Computed values

| Compound | Symmetry | Case | Functional | Result |
|---|---|---|---|---|
| B2 nickel monoaluminide(110) slab | - | 18.2 Å thick film | DFT-PBEsol | mean distance to the nearest neighbour 2.456 Å; distance between the film's outermost nuclei 16.35 Å; shortest distance between two atoms 2.390 Å |
| MoReS2Te2 | Cm, monoclinic | 2D sheet, thickness 1 layer | PBE+D3(BJ) | mean distance to the nearest neighbour 2.489 Å; height between the outermost atoms 3.942 Å; lattice constant a 3.231 Å; lattice constant b 5.679 Å |